When Nb2W2SSe7 (Pm) (-1% biaxial strain in the (001) plane) is calculated with PBE+D3(BJ), the longest Se bond length in the first coordination shell is 2.592 Å and the strain perpendicular to the (001) plane is 0.328 %.
When BO2N (Pmm2) (on the lattice of BC2N) is calculated with DFT-PBE, the near-Fermi-level density of states (DOS, window half-width ≈ 0.2 eV) is 0.217 states/eV per atom and the mean carrier speed at the Fermi energy is 2.691 10⁵ m/s.
We ran DFT-PBEsol on Li2PdAl (No. 216) (remark: doubtful) and found that its near-Fermi-level density of states (DOS, window half-width ≈ 0.2 eV) is 1.232 states/eV per atom, its mean carrier speed at the Fermi energy is 1.754 10⁵ m/s, its direction-averaged ω_p is 3.429 eV and its ρ_0λ averaged over transport directions is 9.334 10⁻¹⁶ Ω m².
When NbTa3Si4 (Pmmm) is calculated with PET-OMat-S (machine-learned potential) (remark: without LO-TO splitting), the ω_max(Γ) is 376 1/cm.